First-principles data

[PBE0-D3(BJ)//ωB97X-D3(BJ)] the gas-phase dissociative ionization e⁻ + SbPhCl2 → SbPhCl⁺ + Cl + 2 e⁻ (remark: not checked against measurements): thermochemical threshold Eth(0 K) = 10.73 eV
[r2SCAN-D4//ωB97X-D3(BJ)] dissociative electron attachment to gas-phase CHF2CN yielding F⁻ and CHFCN, parent molecule: difluoroacetonitrile (remark: not checked against measurements): thermochemical threshold Eth(0 K) = 1.01 eV
[PBE0-D3(BJ)//ωB97X-D3(BJ)] gas-phase dissociative electron attachment e⁻ + MoCp(allyl) → MoCp⁻ + allyl (remark: not checked against measurements; a ground state's spin is unsure): thermochemical threshold Eth(0 K) = 2.64 eV
[CCSD(T)//ωB97X-D3(BJ)] gas-phase dissociative electron attachment e⁻ + Al(iPr)Cl2 → AlCl2 + iPr⁻ (remark: not checked against measurements): thermochemical threshold Eth(0 K) = 3.39 eV
[B2GP-PLYP-D3(BJ)//ωB97X-D3(BJ)] gas-phase dissociative electron attachment e⁻ + AcOnBu → CH3CH2CH2CH2O⁻ + CH3CO, parent molecule: butyl acetate (remark: not checked against measurements): thermochemical threshold Eth(0 K) = 2.48 eV
[r2SCAN-D4//ωB97X-D3(BJ)] gas-phase dissociative ionization e⁻ + InMe(SiMe3) → In(SiMe3)⁺ + CH3 + 2 e⁻ (remark: not checked against measurements): thermochemical threshold Eth(0 K) = 7.59 eV
[PBE0-D3(BJ)//ωB97X-D3(BJ)] the gas-phase dissociative electron attachment e⁻ + SiH3Br → SiH3⁻ + Br (remark: not checked against measurements): thermochemical threshold Eth(0 K) = 2.54 eV
[B2GP-PLYP-D3(BJ)//ωB97X-D3(BJ)] electron-induced loss of a singly charged iodine cation from gas-phase CBrI2 leaving neutral CBrI and 2 free electrons (remark: not checked against measurements): thermochemical threshold Eth(0 K) = 12.18 eV